DFT-PBEsol gives K2HgBr2Cl2 (space group C2/m) (remark: doubtful: the cell and its end members may not have kept one structure) an energy of mixing from K2HgCl4 and K2HgBr4 in the C2/m structure of 2.185 meV/atom.